Mg_4/β-Si3N4(0001) (bare surface), unreacted with the surface | HSE06+D3(BJ)//r2SCAN+rVV10 (remark: the same calculation in r2SCAN+rVV10 missed its lab check; an atom lies within the surface; the surface is metastable, as it has a lower form) | energy of the heaped or upright form less the flat-lying form: 1.75 eV
a 4-atom Al cluster on hydroxylated monoclinic HfO2(-111), with 2.3 terminal OH and 2.3 bridging OH per nm², unreacted with the surface | rev-vdW-DF2 (remark: the same calculation in r2SCAN+rVV10 missed its lab check; the flat form isn't level) | energy of the heaped or upright form less the flat-lying form: -0.08 eV
supported Sb_6 cluster on bare InP(110), unreacted with the surface | HSE06+D3(BJ)//r2SCAN+rVV10 (remark: the same calculation in r2SCAN+rVV10 missed its lab check) | energy of the heaped or upright form less the flat-lying form: -0.57 eV
4-atom Sn cluster on CH3-terminated Si(111), with one CH3 per top-layer Si atom, unreacted with the surface | rev-vdW-DF2 (remark: the same calculation in r2SCAN+rVV10 missed its lab check) | energy of the heaped or upright form less the flat-lying form: 0.19 eV